Simulation summary

Crystal  Symmetry  Functional  Remark  Result
K$_{2}$SrSnTe$_{4}$  I$\bar{4}$2m  HISS+SOC  -  calculated electronic band gap 1.88 eV
WTaNbAl9  Fmm2  DFT-r2SCAN  -  volume 15.4 A^3/atom
MgZn$_{5}$Te$_{6}$  P3m1  DFT-r2SCAN  -  volume 29.4 A^3/atom
Na$_{2}$BrCl  Cmmm  DFT-r2SCAN  without LO-TO splitting  highest Γ-point phonon frequency 213 cm-1